First-principles data

Within r2SCAN+rVV10, cubic LaRh2 (110) with a full-Heusler Co2FeSi (110) overlayer is found to have a work of separation of 3.51 J/m², a shortest distance across of 2.35 Å and a contact potential of 1.16 eV.
orthorhombic Ba2ZnAs2 (110) with an orthorhombic La3TaO7 (110) overlayer was studied in r2SCAN+rVV10, where its work of separation equals 1.34 J/m², its shortest distance across equals 2.43 Å and its interface dipole equals -1.44 eV.
orthorhombic CsCuO (100) with a rhombohedral gallium oxide (01-12) overlayer was studied in r2SCAN+rVV10, where its work of separation equals 0.937 J/m², its shortest distance across equals 1.85 Å and its interface dipole equals 1.64 eV.
Within r2SCAN+rVV10, half-Heusler DyNiSb (110) with a cubic zinc telluride (110) overlayer is found to have a work of separation of 1.60 J/m², a shortest distance across of 2.64 Å and an interface dipole of 0.397 eV.